First-principles data

Crystal	Space group	System	Theory	V/N [Å^3/atom]
Ir3RhPt2	P3m1	-	r2SCAN	14.6
Y4Co2Sn5	C2/m	-	HSE06	23.0
NbTi2SiC4	P3m1	-	r2SCAN	12.7
Ti2Zr2O	P4/mmm	-1.6% (110) biaxial strain	LAK	17.0